At the VASP (PBE, half hole) level, the HCC–Si–Si–H dimer with O inserted into the dimer bond (−1% applied strain) shows a Si 2p binding energy shift of the left atom of 1.34 eV and a ΔBE(Si 2p, right atom) of 0.95 eV.